{"formula": "BaSrMnO4", "sg": "I4mm", "xc": "r2SCAN+U and HSE06", "elastic constant C11 [GPa]": 232, "elastic constant C12 [GPa]": 81.8, "elastic constant C13 [GPa]": 66.0, "elastic constant C33 [GPa]": 182, "elastic constant C44 [GPa]": 51.5, "elastic constant C66 [GPa]": 99.7}
{"formula": "Na5WO4N", "sg": "Cmc21", "xc": "r2SCAN", "elastic constant C44 [GPa]": 38.9, "elastic constant C55 [GPa]": 28.1, "elastic constant C66 [GPa]": 46.1}
{"formula": "CaAl2Si2O8", "sg": "P21", "xc": "r2SCAN", "elastic constant C11 [GPa]": 104, "elastic constant C12 [GPa]": 56.4, "elastic constant C13 [GPa]": 44.1, "elastic constant C22 [GPa]": 140, "elastic constant C23 [GPa]": 51.9, "elastic constant C33 [GPa]": 157}
{"formula": "ZnMnO2", "sg": "Pna21", "xc": "r2SCAN+U and HSE06", "elastic constant C11 [GPa]": 173, "elastic constant C12 [GPa]": 116, "elastic constant C13 [GPa]": 106, "elastic constant C22 [GPa]": 180, "elastic constant C23 [GPa]": 112, "elastic constant C33 [GPa]": 188}
{"formula": "TlSbP2S6", "sg": "P21", "xc": "r2SCAN+rVV10 and r2SCAN", "elastic constant C44 [GPa]": 18.1, "elastic constant C55 [GPa]": 14.1, "elastic constant C66 [GPa]": 11.4, "elastic constant C15 [GPa]": 2.4, "elastic constant C25 [GPa]": 0.0, "elastic constant C35 [GPa]": 3.6}
{"formula": "CsTi3O(PO4)(P2O7)2", "sg": "Cm", "xc": "r2SCAN", "elastic constant C44 [GPa]": 34.8, "elastic constant C55 [GPa]": 34.9, "elastic constant C66 [GPa]": 41.9, "elastic constant C15 [GPa]": 17.8, "elastic constant C25 [GPa]": 9.8, "elastic constant C35 [GPa]": -10.3}
{"formula": "defect chalcopyrite zinc aluminum telluride", "xc": "r2SCAN+rVV10 and r2SCAN", "elastic constant C11 [GPa]": 55.8, "elastic constant C12 [GPa]": 26.2, "elastic constant C13 [GPa]": 28.8, "elastic constant C33 [GPa]": 57.0, "elastic constant C44 [GPa]": 31.2, "elastic constant C66 [GPa]": 30.3}
{"formula": "Al10Si2O19", "sg": "Pm", "xc": "r2SCAN", "elastic constant C11 [GPa]": 205, "elastic constant C12 [GPa]": 61.8, "elastic constant C13 [GPa]": 83.0, "elastic constant C22 [GPa]": 386, "elastic constant C23 [GPa]": 96.7, "elastic constant C33 [GPa]": 147}
{"formula": "AgFe(SeO3)2", "sg": "Pna21", "xc": "r2SCAN+U and HSE06", "elastic constant C11 [GPa]": 80.2, "elastic constant C12 [GPa]": 44.7, "elastic constant C13 [GPa]": 45.7, "elastic constant C22 [GPa]": 129, "elastic constant C23 [GPa]": 31.4, "elastic constant C33 [GPa]": 63.3}
{"formula": "ordered W0.5Mo0.5Te1.5Se0.5", "sg": "P3m1", "xc": "r2SCAN+rVV10 and r2SCAN", "elastic constant C11 [GPa]": 149, "elastic constant C12 [GPa]": 32.4, "elastic constant C13 [GPa]": 11.4, "elastic constant C33 [GPa]": 44.9, "elastic constant C44 [GPa]": 17.6, "elastic constant C14 [GPa]": 0.0}
{"formula": "Ga4SnSb2Se", "sg": "I-42m", "xc": "r2SCAN+rVV10 and r2SCAN", "elastic constant C11 [GPa]": 82.2, "elastic constant C12 [GPa]": 40.7, "elastic constant C13 [GPa]": 38.6, "elastic constant C33 [GPa]": 81.6, "elastic constant C44 [GPa]": 39.6, "elastic constant C66 [GPa]": 42.1}
{"formula": "Ca4ZnCoSi4O14", "sg": "P-4", "xc": "r2SCAN+U and HSE06", "elastic constant C16 [GPa]": 0.4}